With r²SCAN, we obtain for Sr3Cu2Fe2O5Se2 (I4/mmm, No. 139) a u_rms,∥c(O, 298 K) of 0.108 Å, a root mean square atomic displacement (O, ⊥ c, 298 K) of 0.093 Å, a u_rms,∥c(Se, 298 K) of 0.098 Å and a root mean square atomic displacement (Se, ⊥ c, 298 K) of 0.088 Å.
Calculations on double perovskite Ca2AlNbO6 with r²SCAN yield a root-mean-square displacement of calcium atoms along a at 298 K of 0.080 Å, a u_rms(Ca) along b at 298 K of 0.083 Å, a u_rms,∥c(Ca, 298 K) of 0.080 Å, a root-mean-square displacement of aluminum atoms along a at 298 K of 0.059 Å, a u_rms(Al) along b at 298 K of 0.058 Å and a u_rms,∥c(Al, 298 K) of 0.057 Å.